SrAgTe2Se4 (No. 121) was studied in r²SCAN+rVV10, where its resistivity–mean free path product along the worst axis equals 31.9 ×10⁻¹⁶ Ω m². Within r2SCAN meta-GGA, Sc5HfN4 (No. 12) is found to have a plasma frequency of 2.68 eV, a √⟨v_F²⟩ of 3.55 ×10⁵ m/s, a resistivity–mean free path product (ρλ) of 26.1 ×10⁻¹⁶ Ω m², a lowest free-carrier plasma energy of 1.90 eV, a maximum plasma frequency of 3.58 eV and a resistivity × MFP along the best axis of 14.8 ×10⁻¹⁶ Ω m². YPu5P6 (No. 12) was studied in r2SCAN meta-GGA, where its formation energy equals -1.6 eV/atom. Within r²SCAN+U, AgNiCrF6 (No. 163) is found to have a 4d orbital population per Ag atom (occupied states) of 10, a VBM-referenced center of mass of the occupied Ag 4d partial DOS of -0.62 eV, a 3d orbital population per Ni atom (occupied states) of 8.1, a VBM-referenced center of mass of the occupied Ni 3d partial DOS of -3.11 eV, a 3d orbital population per Cr atom (occupied states) of 3.9 and a VBM-referenced center of mass of the occupied Cr 3d partial DOS of -2.77 eV.